| crystal | case | functional | remark | gas-phase electronic part of the Gibbs energy barrier at 25 °C [kJ/mol] | continuum solvation part of the Gibbs energy barrier at 25 °C [kJ/mol] | zero-point part of the Gibbs energy barrier at 25 °C [kJ/mol] | thermal enthalpy part of the Gibbs energy barrier at 25 °C [kJ/mol] | entropic (-TΔS) part of the Gibbs energy barrier at 25 °C [kJ/mol] |
|---|---|---|---|---|---|---|---|---|
| neutral Ga–P bond hydrolysis in Ga(OH)<sub>2</sub>(H<sub>2</sub>O)–PH<sub>2</sub> (GaP cluster model) in water | 3 further explicit waters, in pure water, hydrolysis | ωB97M-V/SMD//B3LYP-D4 | this method missed its lab check; the metal has fewer neighbors than in many solids, so may react far more easily than its film; the metal may hold too few waters; ωB97M-V's barriers on metals are below measured ones | 115.0 | -31.9 | -13.5 | -2.2 | 4.5 |
| reaction Si(SiH<sub>3</sub>)(OH)<sub>2</sub>-SiH<sub>3</sub> + NH<sub>3</sub> (Si-Si cleavage, aqueous, Si cluster model) | 3 further explicit waters, etchant at 1 mol/L, associative path | ωB97M-V/SMD//B3LYP-D4 | this method missed its lab check | 45.3 | -21.9 | 11.3 | -3.7 | 58.9 |
| the aqueous cleavage of the Si-O bond of Si(OH)3-OGe(OH)3 (a cluster model of SiGe's oxide) by water (helped by H3PO4) | 3 further explicit waters, etchant at 1 mol/L, associative path | ωB97M-V/SMD//B3LYP-D4 | this method missed its lab check | -48.6 | 42.4 | 15.5 | -6.6 | 72.2 |
| the aqueous cleavage of the Si-C bond of Si(CH2SiH3)2F-CH2SiH3 (a cluster model of SiC or SiCO) by water | 3 further explicit waters, in pure water, associative path | ωB97M-V/SMD//B3LYP-D4 | this method missed its lab check | 156.1 | -18.5 | -3.2 | -1.2 | 48.3 |
| the aqueous cleavage of the Ti-O bond of Ti(OH)2F-OTi(OH)3 (a cluster model of TiO2) by HCl | 3 further explicit waters, etchant at 1 mol/L, its parts already together, a path on which the metal first binds the new group | ωB97M-V/SMD//B3LYP-D4 | this method missed its lab check; the metal has fewer neighbors than in many solids, so may react far more easily than its film; the metal may hold too few waters; ωB97M-V's barriers on metals are below measured ones; forms with a further bridge, which can be much lower, were left out | 9.3 | 27.5 | -6.0 | -1.4 | 2.3 |
| H<sub>3</sub>O⁺-mediated Ta–O bond hydrolysis in TaO(OH)<sub>2</sub>–OTaO(OH)<sub>2</sub> (Ta<sub>2</sub>O<sub>5</sub> cluster model) in aqueous solution | 4 further explicit waters, etchant at 1 mol/L, hydrolysis | ωB97M-V/SMD//B3LYP-D4 | this method missed its lab check; the metal has fewer neighbors than in many solids, so may react far more easily than its film; the metal may hold too few waters; ωB97M-V's barriers on metals are below measured ones; forms with a further bridge, which can be much lower, were left out | 109.9 | -32.7 | -5.8 | -1.4 | 0.9 |
| the aqueous cleavage of the Ge-H bond of GeH(GeH3)2-H (a cluster model of germanium) by water | no further explicit waters, etchant at 1 mol/L, direct path with no adduct | ωB97M-V/SMD//B3LYP-D4 | this method missed its lab check; ωB97M-V's barriers for Ge and SiGe are far above those from measured etch rates | 193.3 | -0.4 | -5.2 | -2.4 | 27.1 |
| HF attack on a GeF<sub>3</sub>-OSiH<sub>3</sub> cluster representing oxidized SiGe with Ge–O bond rupture in aqueous medium | 3 further explicit waters, etchant at 1 mol/L, associative path | ωB97M-V/SMD//B3LYP-D4 | this method missed its lab check | 3.2 | 46.3 | -3.2 | -0.8 | -0.7 |
| Ga-O bond cleavage by H<sub>3</sub>PO<sub>4</sub> in aqueous solution in Ga(OH)<sub>2</sub>(H<sub>2</sub>O)-OIn(OH)<sub>2</sub>(H<sub>2</sub>O) (a cluster model for In, Ga, Zn or Sn oxides such as IGZO or ITO) | 3 further explicit waters, etchant at 1 mol/L, a path on which the metal first binds the new group | ωB97M-V/SMD//B3LYP-D4 | this method missed its lab check; the metal has fewer neighbors than in many solids, so may react far more easily than its film; the metal may hold too few waters; ωB97M-V's barriers on metals are below measured ones; forms with a further bridge, which can be much lower, were left out | 64.9 | -10.2 | -8.5 | -1.4 | 3.2 |
| the aqueous cleavage of the Si-O bond of Si(OSiH3)(OH)F-OSiH3 (a cluster model of SiO2) by HF | 3 further explicit waters, etchant at 1 mol/L, associative path | ωB97M-V/SMD//B3LYP-D4 | this method missed its lab check | -8.3 | -10.3 | 7.1 | -2.7 | 58.9 |
| reaction Si(SiH<sub>3</sub>)<sub>2</sub>(OH)-SiH<sub>3</sub> + H<sub>3</sub>PO<sub>4</sub> (Si-Si cleavage, aqueous, Si cluster model) | 3 further explicit waters, etchant at 1 mol/L, direct path with no adduct | ωB97M-V/SMD//B3LYP-D4 | this method missed its lab check | 18.3 | 34.6 | 6.9 | -5.0 | 66.4 |
| the aqueous oxidation of the Si-Si bond of SiF-Si across the dimer of a nine-atom cage cut from Si(100) and capped with H (a cluster model of silicon) by peracetic acid | 3 further explicit waters, etchant at 1 mol/L, multistep oxidation | ωB97M-V/SMD//B3LYP-D4 | this method missed its lab check | 85.8 | -70.7 | -2.1 | 0.2 | 56.8 |
| Si–N bond cleavage by aqueous OH⁻ in the silicon nitride cluster model Si(NH<sub>2</sub>)F<sub>2</sub>-N(SiH<sub>3</sub>)<sub>2</sub> | 3 further explicit waters, etchant at 1 mol/L, associative path | ωB97M-V/SMD//B3LYP-D4 | this method missed its lab check; ωB97M-V's Si-N barriers are far below those from measured etch rates | 105.5 | -38.5 | -3.4 | -1.4 | 0.1 |
| Ge–O bond cleavage in Ge(OH)<sub>3</sub>-OGe(OH)<sub>3</sub> (GeO<sub>2</sub> cluster model) by HF<sub>2</sub>⁻ and NH<sub>4</sub>⁺ in aqueous solution | 3 further explicit waters, etchant at 1 mol/L, its parts already together, associative path | ωB97M-V/SMD//B3LYP-D4 | this method missed its lab check | -103.0 | 46.6 | 14.2 | -5.3 | 68.3 |
| the aqueous cleavage of the Si-C bond of Si(CH3)2(OH)-CH3 (a cluster model of a low-k organosilicate) by F⁻ | 3 further explicit waters, etchant at 1 mol/L, direct path with no adduct | ωB97M-V/SMD//B3LYP-D4 | this method missed its lab check | 50.0 | 71.7 | -2.4 | 0.2 | 51.9 |
| Ga-As bond breaking by H<sub>3</sub>PO<sub>4</sub>(aq) in GaAs modeled as a Ga(OH)<sub>2</sub>(H<sub>2</sub>O)-AsH<sub>2</sub> cluster | 1 further explicit water, etchant at 1 mol/L, a path on which the metal first binds the new group | ωB97M-V/SMD//B3LYP-D4 | this method missed its lab check; the metal has fewer neighbors than in many solids, so may react far more easily than its film; the metal may hold too few waters; ωB97M-V's barriers on metals are below measured ones | 47.6 | 40.4 | -19.1 | 0.7 | -2.3 |